First-principles data

compound, case, functional, remark, initial-state ΔBE(Ga 1s) vs. the Ga mean in the defect-free film [eV], "Ga 1s binding energy shift in the initial-state approximation, relative to the same atom without the defect [eV]"
amorphous InGaZnO₄ generated with a cooling rate of 3 K/ps, "Ga atom (with a share of the trapped electrons; neighbours O at 1.86, 1.98 and 2.09 Å; nearest metal Zn at 2.53 Å; 1.61 Å from the defect) at an O vacancy (charge 0; the missing O was bonded to 2 Ga and 1 Zn; nearest metals Zn at 1.4 Å, Ga at 1.6 Å, Ga at 2.6 Å, Ga at 3.2 Å and Zn at 3.5 Å)", r2SCAN, not checked against measurements; a learned potential made the glass; with the core hole its sign may differ, 0.04, -0.14